[WC] ruthenium cobalt silicide (RuCoSi₂) [P4/mmm], (110)-oriented surface, 8.1 Å thick layer (remark: doubtful: it includes the strain energy of another functional's geometry): surface energy per unit area = 1.32 J/m²